Simulation summary

CoAg2SnSe4 (I-4)
functional: r2SCAN meta-GGA
remark: not the ground state
average volume per atom: 25.9 Å³ per atom